formula	space group	case	theory	remark	result
tetragonal HfZrIr4Zn2	#123	neutral point defect Va(Ir), 32-atom cell	LDA	-	DOS near E_F (about ±0.4 eV) 0.284 states/eV per atom
orthorhombic Y2Sc2Sb3Te	#65	-	r²SCAN	-	DOS near E_F (about ±0.4 eV) 0.345 states/eV per atom; mixing enthalpy with respect to Cmmm Sc4Sb3Te and Cmmm Y4Sb3Te 33.16 meV per atom
tetragonal SrNiSn2Ge	#107	neutral point defect Va(Ge), 25-atom cell	LDA	-	DOS near E_F (about ±0.4 eV) 0.395 states/eV per atom
Mg9Si5	P63/m	Sn substituting for Si (site 1 of 3), 1 in 10	MN15-L	doubtful: the average over energy may be far from the value at the Fermi level itself, and can even change the other way	DOS near E_F (about ±0.4 eV) 0.053 states/eV per atom